Simulation summary

1. amorphous Al2O3 with 7.2 OH per nm², surface Al atom (bonded to 4 O; 3.0 Å below the adsorbate-free surface's top heavy atom) beside reacted Hf(NEtMe)4 (turned into C12H33HfN4 (with H from the slab, on O)), coverage 0.45 per nm²: HSE06 ΔSCF on r2SCAN+rVV10 geometries (remark: its lab check passed, but had no case like this; one small patch, and a learned potential made the glass; the surface is metastable, as it has a lower form; other products may be lower) XPS chemical shift of Al 2p3/2 from the substrate component 0.11 eV
2. RuAl(110) (clean surface), surface Al atom (bonded to 6 Ru and 3 Al, and to S of the adsorbate; 0.1 Å above the adsorbate-free surface's top heavy atom) beside intact adsorbed SOCl2, coverage 1.00 × 10¹⁴ cm⁻²: RPBE ΔSCF on r2SCAN+rVV10 geometries (remark: its lab check passed, but had no case like this; partly dissociated, with a bond stretched by over 18%; at best metastable, as a reacted form is lower) XPS chemical shift of Al 2p3/2 from the substrate component 0.41 eV